PBEsol predicts that the Ru solute atom at the (111) surface of Cu (Fm-3m, #225) (unreconstructed, with the A step (close-packed, with a square microfacet), on the vicinal (557) surface with terraces 12.4 Å wide, one Ru per 7.6 Å of step, with Ru as an adatom on the terrace, in an hcp hollow) has a height above the unrelaxed terrace of 1.77 Å and a shortest Ru-Cu distance of 2.38 Å.
LAK on r²SCAN geometries predicts that an O atom (bonded to 2 Ga and 1 Zn at 1.80 to 1.99 Å) in a-InGaZnO₄ (cooling rate 3 K/ps) (defect-free, quenched sample 4) (remark: such values missed their lab check; a learned potential made the glass) has a quadrupole coupling C_Q of ¹⁷O of 4.97 MHz.
ωB97M-V//r²SCAN+rVV10 predicts that the reaction Cl* + H* → HCl(g) (recombinative desorption; both atoms leave one Ge atom) with both atoms from the first of two neighbouring top atoms that aren't dimerised (GeH-Cl and GeH-H) on otherwise H-covered Ge(001)-2×1 under −3.0% in-plane strain (2.41 nm² cell) (remark: not checked against measurements) has a reaction energy (to the separated products) of 1.55 eV, a reaction energy (to the adsorbed products, before desorption) of 1.35 eV and a desorption energy of the gaseous product of 0.20 eV.
binary-encounter-Bethe (BEB) theory on Hartree-Fock orbitals with an ωB97M-V threshold predicts that gaseous Sn(OAc)2 (name: bis(acetato)tin) (remark: not checked against measurements) has a total electron-impact ionization cross section at 70 eV of 16.5 Å², a total electron-impact ionization cross section at 100 eV of 16.6 Å², a total electron-impact ionization cross section at 200 eV of 13.8 Å², a total electron-impact ionization cross section at 500 eV of 8.42 Å² and a total electron-impact ionization cross section at 1000 eV of 5.19 Å².